Calculated properties

Calculations on an O atom (bonded to 3 Hf at 2.02 to 2.23 Å; 0.6 Å from the defect's centre; 3.7 Å into the amorphous HfO2 from the interface) at an O vacancy (charge +2; 3.7 Å into the amorphous HfO2 from the interface) in a stack of amorphous HfO2 on amorphous InGaZn4O7 with HSE06 ΔSCF (remark: atoms' shifts narrowly missed their lab check; one small model of the interface; includes a wider rearrangement of the stack; atoms move off their sites; the defect has rebonded away from its first site) yield a core-level O 1s binding-energy shift (relative to the mean line inside the amorphous HfO2 without the defect) of 0.67 eV.